| Compound | Space group | Method | Result | expt. |
|---|---|---|---|---|
| B2 In3 Ir12 W1 | P4̄m2 | r²SCAN | density 18.32 g/cm³; cohesive energy 6.51 eV/atom; states at Fermi level 0.29 per eV per atom | - |
| ordered In₀.₄Al₀.₆N | P2₁ | r²SCAN | density 5.18 g/cm³; energy above competing phases 15 meV/atom; cohesive energy 4.96 eV/atom | - |
| In2 Sb1 Se5 | P3̄m1 | r²SCAN+rVV10 | density 5.59 g/cm³; energy above competing phases 73 meV/atom; cohesive energy 3.14 eV/atom | - |
| Ga1 O6 Sc2 Ti1 | P3̄1c | r²SCAN+U | density 3.95 g/cm³; energy above competing phases 38 meV/atom | - |
| Au2 Mn1 Sn3 | R3m | r²SCAN | density 9.54 g/cm³; energy above competing phases 56 meV/atom; cohesive energy 3.43 eV/atom; states at Fermi level 0.41 per eV per atom | - |
| B2 Be1 O4 | Pc | r²SCAN | density 3.20 g/cm³; energy above competing phases 37 meV/atom; cohesive energy 6.60 eV/atom | - |
| TaReB | Ima2 | r²SCAN | density 16.77 g/cm³; energy above competing phases 154 meV/atom; cohesive energy 7.72 eV/atom; states at Fermi level 0.54 per eV per atom | - |
| Ba4 Sb2 Te1 | I4̄2d | r²SCAN+rVV10 | density 5.37 g/cm³; energy above competing phases -50 meV/atom; cohesive energy 4.01 eV/atom | - |
| Cr2 Ge1 Te3 | P2₁/m | r²SCAN+rVV10 | density 6.23 g/cm³; energy above competing phases 22 meV/atom; cohesive energy 3.53 eV/atom; states at Fermi level 0.23 per eV per atom | - |
| Ag2 O5 Zn2 | P3̄m1 | r²SCAN | density 6.66 g/cm³; energy above competing phases 176 meV/atom; cohesive energy 3.17 eV/atom; states at Fermi level 0.34 per eV per atom | - |
| nickel(II) aluminate | R3̄m | r²SCAN+U+rVV10 | density 3.93 g/cm³; energy above competing phases 195 meV/atom | NiAl2O4 (Fd-3m): density = 4.45 g/cm³ (293 K) |
| P1 Sr1 | P6̄2m | r²SCAN+rVV10 | density 3.50 g/cm³; energy above competing phases -19 meV/atom; cohesive energy 4.00 eV/atom | - |
| Fe1 Pd2 Se2 | Ibam | GGA-PBEsol | density 9.24 g/cm³; energy above competing phases -17 meV/atom; states at Fermi level 0.31 per eV per atom | - |
| Mg1 N1 P1 S2 | Pna2₁ | r²SCAN+rVV10 | density 2.45 g/cm³; energy above competing phases 95 meV/atom; cohesive energy 4.15 eV/atom | - |
| Cr1 Ge1 Nb1 | P4/nmm | r²SCAN | density 7.75 g/cm³; energy above competing phases 14 meV/atom; cohesive energy 4.92 eV/atom; states at Fermi level 0.59 per eV per atom | - |
| Al1 In1 O5 Sr2 | P2₁/c | r²SCAN | density 5.20 g/cm³; energy above competing phases 16 meV/atom; cohesive energy 5.46 eV/atom | - |